| Crystal | Space group | Case | Method | Remark | B0 [GPa] |
|---|---|---|---|---|---|
| FeRh₄CuGa₂ | No. 123 | - | PET-OMat-S (machine-learned potential) | - | 189 |
| ErAlH₆ | No. 166 | - | SevenNet-l3i5 (machine-learned potential) | - | 70 |
| Sc₄PtNi₂Sn | No. 166 | in the Sc₄PtNi₂Ga lattice | MACE-MPA-0 (machine-learned potential) | - | 122 |
| AgBGeS4 | I-4 | - | r²SCAN | - | 58 |
| Ag₂SiS₃ | No. 9 | - | PET-OMat-S (machine-learned potential) | - | 52 |
| Mg₂GaAl₃O₈ | No. 160 | - | GGA-PBEsol | - | 188 |
| Pb2CaNP | P4/mmm | - | PET-OMat-S (machine-learned potential) | - | 58 |
| FePdNi | P-6m2 | - | GGA-PBEsol | - | 202 |
| SbInF₆ | No. 148 | - | GAM | doubtful: it relaxed to a cell whose proportions differ from the given one's by over 8% | 13 |
| Pt3In | I4/mmm | - | r²SCAN | - | 214 |
| RhTeBr | No. 156 | - | LDA | - | 36 |
| Fe₉Al₂Pt | No. 164 | in the Fe₉Al₂In lattice | GGA-PBEsol | - | 159 |
| Mn2Co3Ge | P-3m1 | at 6 GPa | GGA-PBEsol | - | 256 |
| FrRbNaSb | No. 164 | - | r²SCAN | - | 11 |
| In₄GeS₃ | No. 139 | - | MACE-MPA-0 (machine-learned potential) | - | 64 |
| Ti₂PbN | No. 166 | - | GGA-PBEsol | - | 132 |
| Zn2LaBiO6 | R-3 | - | GGA-PBEsol | - | 130 |
| Sc₄Sb₂PTe | No. 123 | - | HSE | - | 79 |
| Ti₄Mo | No. 166 | - | PET-OMat-S (machine-learned potential) | - | 119 |
| PtPdSi | No. 216 | - | PET-OMAD-S (machine-learned potential) | - | 196 |
| VTa₈ | No. 139 | in the VMo₈ lattice | GGA-PBEsol | - | 328 |
| Ti₂Al₃Co₃ | No. 166 | - | EAM (force field) | - | 125 |
| Rh₂Al₃ | No. 164 | - | PET-OMat-S (machine-learned potential) | - | 140 |
| GaAl₂Sb₃ | No. 156 | - | r²SCAN | - | 55 |
| AlOBr | No. 59 | - | rev-vdW-DF2 | - | 49 |
| Ru₈Ga | No. 139 | in the Cu₈Ga lattice | PET-OMat-S (machine-learned potential) | - | 523 |
| TiTe3Se | Ama2 | on the lattice of HfTe3Se | r²SCAN | - | 22 |
| Pt3Si | Pm-3m | - | rev-vdW-DF2 | - | 240 |
| BaGe2 | P6/mmm | - | GGA-PBEsol | - | 43 |
| Ag6CdAl | P4/mmm | - | PET-OMat-S (machine-learned potential) | - | 85 |
| VMn₂Al₅ | No. 139 | - | SevenNet-l3i5 (machine-learned potential) | - | 120 |
| Ta₈Co | No. 139 | - | EAM (force field) | - | 175 |